r2SCAN+D3(BJ) gives InAl2Ga3Te3Se3 [Cm, No. 8] a formation energy of -0.6 eV per atom. r2SCAN meta-GGA gives CaPtSn [P-62m] a computed band gap of 0.0 eV. HSE06 hybrid DFT predicts that the (101) surface of AuAg4 [I4/mmm, No. 139] (8.5 Å film) (remark: doubtful: it includes the strain energy of another functional's geometry) has a surface energy of 0.9 J/m². HISS predicts that the (101) surface of V8Sn [I4/mmm] (5.8 Å film) has a density of states within about 0.2 eV of the Fermi level of 0.605 states/eV per atom. r2SCAN+rVV10 gives a beryllium dopant on a silicon site in C40 CrSi2 (1 in 18) (remark: doubtful: it includes the strain energy of another functional's geometry) a substitution energy of 0.1 eV. HSE06 hybrid DFT gives a scandium dopant on an indium site in fluorite-type PtIn2 (1 in 16) a density of states within about 0.4 eV of the Fermi level of 0.376 states/eV per atom. BEEF-vdW predicts that the (010) surface of Co3Si [Cmcm, No. 63] (3.7 Å film) has a density of states within about 0.2 eV of the Fermi level of 1.355 states/eV per atom, a spin polarisation near the Fermi level of -60.48 % and a largest spin moment on one atom of 1.830 μB. rev-vdW-DF2 gives HfPtAl [P31m] a density of states within about 0.4 eV of the Fermi level of 0.433 states/eV per atom. r2SCAN meta-GGA predicts that B5P2As2Sb [R3m, No. 160] has a lattice constant a of 3.385 Å and a lattice constant c of 41.51 Å. WC gives a scandium dopant on a tungsten site in a sheet of WMo2S6 (1 in 4) a work function of 5.8 eV. HSE06 hybrid DFT predicts that the (110) surface of FeRh5Ga4 [P4/mmm, No. 123] (4.2 Å film) has a work function of 4.6 eV. r2SCAN meta-GGA gives the (11-20) surface of ZnAlPS [R3m] (9.6 Å film) a computed band gap of 2.1 eV. DFT (PBEsol) predicts that BaAgPdZn2 [F222] has an elastic Debye temperature of 161.5 K. DFT (PBEsol) predicts that a (100) surface slab of Rb2MgHF3 (about 10 Å thick ({100} on the underlying tetragonal axes), with Tl for the outermost Rb) has a height between the outermost atoms of 8.119 Å and a distance from a replaced site to the nearest atom of the rest of the film of 2.821 Å. r2SCAN+SOC predicts that the (100) surface of Nb3B4 [Immm, No. 71] (4.7 Å film) has a work function of 4.3 eV. In experiments on Nb3B4 (Immm), the work function is 3.88 eV (extrapolated to 0 K from linear high-temperature dependence). HSE06+D3 predicts that AlPS4 [C2/m, No. 12] has a computed band gap of 3.2 eV. DFT (PBEsol) predicts that Hf2Si [I4/mcm] has a density of states within about 0.2 eV of the Fermi level of 0.410 states/eV per atom. rVV10 gives an arsenic dopant on a sulfur site (2-fold site) in stibnite Sb2S3 (1 in 24) a substitution energy of 1.6 eV. r2SCAN+rVV10 gives CrF5 [C2/c, No. 15] a lattice constant a of 9.215 Å, a lattice constant b of 4.769 Å and a lattice constant c of 6.982 Å. PET-OMat-S (machine-learned potential) predicts that Sc4Hf3Zr3Co4 [P-1, No. 2] has a formation energy of -0.2 eV per atom. DFT (PBEsol) predicts that a manganese dopant on a vanadium site (site 4 of 5) in V12AuSi3 [Pmmm, No. 47] (1 in 24) has a substitution energy of -0.2 eV. HSE06 hybrid DFT gives Mg3Sc3Rh2 [P-62m] a density of states within about 0.4 eV of the Fermi level of 0.524 states/eV per atom. r2SCAN meta-GGA predicts that Ag2CuAl4 [Imm2, No. 44] has a lattice constant a of 2.815 Å, a lattice constant b of 3.862 Å, a lattice constant c of 19.96 Å, a density of 5.924 g/cm³, a mean distance to the nearest neighbour of 2.718 Å and a shortest distance between two atoms of 2.651 Å. DFT-LDA gives CaMgP [I4/mmm, No. 139] a lowest optical phonon at the zone centre (negative if imaginary) of 141.8 cm⁻¹. PET-OMAD-S (machine-learned potential) predicts that La5Se4S [I4/mmm, No. 139] has a volume of 27 Å³ per atom. WC gives the (101) surface of BaCaPb [P4/nmm, No. 129] (8.9 Å film) (remark: doubtful: it includes the strain energy of another functional's geometry) a surface energy of 0.8 J/m². HSE06 hybrid DFT predicts that an indium dopant on a palladium site in Zr2Pd2Cu2GaAl [P-4m2, No. 115] (25% In) has a density of states within about 0.4 eV of the Fermi level of 0.259 states/eV per atom. r2SCAN meta-GGA gives the (11-20) surface of KMnSbI6 [P312, No. 149] (11.3 Å film) a net magnetic moment of 0.6 μB per atom. HSEsol predicts that a chromium dopant on a silicon site in B20 NiSi [P213, No. 198] (1 in 16) has a density of states within about 0.4 eV of the Fermi level of 0.208 states/eV per atom, a spin polarisation near the Fermi level of 0.69 %, a net spin moment of the cell of 4.619 μB and a largest spin moment on one atom of 3.598 μB. r2SCANh predicts that a tin dopant on a niobium site (site 2 of 2) in MgGeNb2O8 [Cm, No. 8] (1 in 8) has a computed widest gap near the Fermi level of 2.352 eV, a computed gap between filled and empty levels of 2.193 eV, a net spin moment of the cell of 1 μB and a largest spin moment on one atom of 0.836 μB. DFT-LDA predicts that a neutral Mg vacancy in Mg2Ga3AlO8 [C2/m] (28-atom cell) has a net spin moment of the cell of 2 μB and a largest spin moment on one atom of 0.416 μB. HSEsol gives SrSn2Se3 [P-3m1, No. 164] a computed band gap of 0.7 eV.